Computed values

Compound & System & Functional & Remark & Initial-state O 1s core-level binding energy shift relative to the O average in the defect-free film [eV] & Initial-state chemical shift of the O 1s XPS binding energy from the same atom's defect-free value [eV] \\
\hline
amorphous In-Ga-Zn oxide (In:Ga:Zn = 2:3:1) & O atom (bonded to 2 In and 2 Ga; 3.08 Å from the defect) at an O vacancy holding one H (charge +1; as H on metal; the missing O was bonded to 2 In and 2 Ga; nearest metals In at 2.1 Å, Ga at 2.2 Å, Ga at 2.4 Å, In at 2.5 Å and Zn at 2.9 Å) & DFT (r2SCAN) & not checked against measurements; a learned potential made the glass; without the cell's charged background, about 0.2 eV higher per unit of positive charge; with the core hole its sign may differ & 0.13 & 0.03 \\